Simulation summary

Task: estimate the CCSD(T)//ωB97X-D3(BJ) result for the gas-phase dissociative ionization e⁻ + AlCpCl2 → AlCl2⁺ + Cp + 2 e⁻ (remark: not checked against measurements).
Answer: Eth (thermochemical, 0 K) 11.25 eV